Calculated properties

RPBE at r²SCAN's lattice predicts that interstitial oxygen (O_{i}) in monoclinic indium gallium zinc oxide (InGaZnO4) (P2/m) (row-type Ga/Zn arrangement, net charge +1, symmetry strictly C1 but almost Cs) has an oxygen–oxygen bond distance in the defect centre of 1.404 Å.
r²SCAN+rVV10 predicts that a surface O atom (bonded to O and 3 Hf; 1.3 Å below the adsorbate-free surface's top heavy atom) beside reacted XeF2 (split into Xe (on Hf) and 2 × F (on Hf)) on hydroxylated monoclinic HfO2(-111), with 2.3 terminal OH and 2.3 bridging OH per nm² (coverage 0.76 per nm²) (remark: other products may be lower) has a bonded O–O distance of 1.49 Å, a distance from O to its nearest bonded Hf neighbour of 2.26 Å and a distance from O to its farthest bonded Hf neighbor of 2.39 Å.
RPBE at r²SCAN's lattice gives interstitial oxygen paired with interstitial oxygen (O_{i}–O_{i}) in cubic diindium trioxide (defect charge 0, C1 point symmetry) a d_min(O–O) at the defect of 1.496 Å and a bond length O-O (the 2nd shortest at the defect) of 1.499 Å.
PBEsol at r²SCAN's lattice gives interstitial O next to interstitial O in α-Al2O3 (R-3c) (charge 0, C2 symmetry) (remark: the structure may be metastable in r2SCAN) a bond length O-O (the 2nd shortest at the defect) of 1.377 Å and a d_min(O–O) at the defect of 1.376 Å.
r²SCAN+rVV10 gives an O atom (in O2; bonded to O, and to N of the surface) of reacted O3 (split into O (on Si) and O2 (on N and Si)) on clean β-Si3N4(0001) surface (coverage 0.67 × 10¹⁴ cm⁻²) (remark: the surface is metastable, as it has a lower form; other products may be lower) a bonded O–O distance of 1.57 Å, an O–N(surf) bond length of 1.39 Å and a z coordinate relative to the highest non-hydrogen atom of the slab without adsorbate of 0.8 Å.
HSE06 at r²SCAN's lattice gives interstitial oxygen paired with interstitial oxygen (O_{i}–O_{i}) in alpha-quartz silicon(IV) oxide (P3_221) (q = +1, point group C1, approximately C2) an oxygen–oxygen bond distance in the defect centre of 1.139 Å.